Crystal, Space group, System, Method, Computed Eg^dir [eV]
K4NiPdSe4, C2/m, in the K4NiPdTe4 lattice, PBEsol, 0.471
Ca3In2O6, I4/mmm, -, DD-PBE0, 3.970
Ac2NOCl, P3m1, -, PBEsol+U, 2.204
Ga4B2N4AsP, Cm, -, B1WC, 2.010
In3GaN4, I-42m, -, HSE06, 0.991
CsNa2AsSe4, I-42m, -, SCAN+rVV10, 1.544
InGa3Sb3As, R3m, "ε_[11-20] = -2%, uniaxial", HSE06, 0.494
HgN4H8Cl2, C2/m, -, LAK, 3.664
V2MoO8, Cmm2, "ε_[100] = +0.75%, uniaxial", DD-r2SCANH, 2.726
KrF3, P21/c, -, HSE06+D3(BJ), 4.962
silicon(IV) iodide, I-42m, -, N12-SX, 3.719
Cs2RbKCd4Sb4, C2/m, -, PBE0, 1.308